Calculated properties

## MgGaAl (F-43m, #216)
r²SCAN results
atomic volume: 19.8 Å^3/atom

## La8RuAu5 (I-4)
r²SCAN results
per-atom electron population of the occupied Au(5d) states: 9.5
occupied Au 5d band centre relative to E_F: -5.10 eV

## sylvanite (AgAuTe4)
r2SCAN+rVV10 results
44 component of the elastic stiffness tensor in Voigt notation: 16.8 GPa
55 component of the elastic stiffness tensor in Voigt notation: 27.1 GPa
66 component of the elastic stiffness tensor in Voigt notation: 29.3 GPa
15 component of the elastic stiffness tensor in Voigt notation: -4.5 GPa
25 component of the elastic stiffness tensor in Voigt notation: -6.6 GPa
35 component of the elastic stiffness tensor in Voigt notation: 9.0 GPa

## Cu6AuZn5 (Immm, #71)
r²SCAN results
ħω_p: 7.75 eV
rms band velocity at the Fermi level: 11.0 ×10⁵ m/s
product of electrical resistivity ρ and carrier mean free path λ: 9.39 ×10⁻¹⁶ Ω m²
ω_p,min: 7.29 eV
Drude plasma energy (maximum over directions): 8.40 eV
ρλ product along the best axis: 8.20 ×10⁻¹⁶ Ω m²

## RuIr3 (Pm-3m, #221)
r²SCAN results
electric field gradient V_zz at Ru: 0.00 ×10²¹ V/m²

## Mg2Ir2Si (Immm, #71)
r²SCAN results
shear modulus μ: 58.9 GPa
Young's modulus E: 155 GPa
Poisson's ratio ν: 0.31
mass density: 9.25 g cm⁻³
bulk modulus: 127 GPa
universal anisotropy: 1.0

## Cu2Au2Si (Fmm2, #42)
r²SCAN results
ε_2 at 0.5 eV excluding the intraband (Drude) term: 17
ε_2 at 0.75 eV excluding the intraband (Drude) term: 18
ε_2 at 1 eV excluding the intraband (Drude) term: 31
ε_2 at 1.25 eV excluding the intraband (Drude) term: 34
ε_2 at 1.5 eV excluding the intraband (Drude) term: 32
ε_2 at 2 eV excluding the intraband (Drude) term: 30

## CeNi2Al3 (P6/mmm, #191)
r²SCAN results
orbital-resolved DOS at E_F for Ce 5d (eV⁻¹ per Ce atom): 0.53
orbital-resolved DOS at E_F for Ce 4f (eV⁻¹ per Ce atom): 1.61
orbital-resolved DOS at E_F for Ni 3d (eV⁻¹ per Ni atom): 0.38
orbital-resolved DOS at E_F for Al 3p (eV⁻¹ per Al atom): 0.28